{"formula": "ordered HfSn₀.₅Ge₀.₅O₄", "sg": "No. 119", "xc": "DFT-PBEsol", "electron effective mass [electron masses]": 0.42}
{"formula": "HfWO4", "sg": "Pmmm", "case": "(010) surface, 3.4 Å film", "xc": "DFT-PBEsol", "density of states within about 0.2 eV of the Fermi level [states/eV per atom]": 0.495}